First-principles data

Within PBEsol on HSE06 geometries, the In–Ca complex (InGa–CaGa) in beta-Ga2O3 in C2/m, no. 12 (charge 0, spin 1/2, on the Ga site with 6 O at a mean 2.00 Å and the Ga site with 6 O at a mean 2.00 Å, about C1 symmetry, nucleus: Ca with 6 O at 2.14 to 2.32 Å, part of the defect, 2.32 Å from the atom with the most spin) is found to have a calcium-43 NQCC of -3.49 MHz and a spin density integrated over the atom's Voronoi cell of -0.003 electrons.
The Cu–Ca complex (Cu_i–Ca_Al) in corundum (Al2O3) (charge +2, spin 1, about C1 symmetry, nucleus: Ca with 6 O at 2.05 to 2.33 Å, part of the defect, 3.88 Å from the atom with the most spin) was studied in r2SCAN on HSE06 geometries, where its calcium-43 NQCC equals -4.48 MHz and its spin density integrated over the atom's Voronoi cell equals 0.002 electrons.
The Li–Ca complex (LiGa–CaGa) in wurtzite GaN (charge -2, spin 1/2, about Cs symmetry, nucleus: Ca with 5 N at 2.19 to 2.93 Å, part of the defect, 2.19 Å from the atom with the most spin) was studied in HSE06, where its calcium-43 NQCC equals 1.93 MHz, its quadrupolar asymmetry parameter ηQ equals 0.56, its spin density integrated over the atom's Voronoi cell equals 0.043 electrons, its net s-electron spin within the atom's projector augmented-wave sphere equals 0.009 electrons, its Np↑ − Np↓ in the atom's PAW sphere equals 0.011 electrons and its d-orbital spin population in the atom's PAW sphere equals 0.028 electrons.
Within PBEsol on HSE06 geometries, the Si–Ca complex (SiAl–CaAl) in wurtzite AlN in P6_3mc, no. 186 (charge +1, spin 1/2, about C1 symmetry, nucleus: Ca with 5 N at 2.17 to 2.88 Å, part of the defect, 2.22 Å from the atom with the most spin) is found to have a calcium-43 NQCC of -2.90 MHz and a spin density integrated over the atom's Voronoi cell of 0.047 electrons.
Ca on Sn's site in rutile SnO2 in P42/mnm (charge +1, spin 3/2, about Cs symmetry, nucleus: Ca with 6 O at 2.16 to 2.36 Å, part of the defect, 2.29 Å from the atom with the most spin) was studied in r2SCAN on HSE06 geometries (remark: the ground state is unsure), where its calcium-43 NQCC equals -4.27 MHz and its spin density integrated over the atom's Voronoi cell equals -0.014 electrons.
The Cu–Ca complex (Cu_i–Ca_Hf) in baddeleyite-type HfO2 (charge +2, spin 1/2, about C1 symmetry, nucleus: Ca with 7 O at 2.18 to 2.39 Å and 1 Cu at 2.56 Å, part of the defect, 2.37 Å from the atom with the most spin) was studied in DD-PBE0 on HSE06 geometries, where its calcium-43 NQCC equals -2.50 MHz and its spin density integrated over the atom's Voronoi cell equals 0.007 electrons.
The N–Ca complex (NO–CaY) in cubic Y2O3 (charge +1, spin 1/2, on the Y site with 6 O at a mean 2.28 Å, about C1 symmetry, nucleus: Ca with 5 O at 2.27 to 2.33 Å and 1 N at 2.36 Å, part of the defect, 2.36 Å from the atom with the most spin) was studied in r2SCAN on HSE06 geometries, where its calcium-43 NQCC equals -2.32 MHz and its spin density integrated over the atom's Voronoi cell equals 0.014 electrons.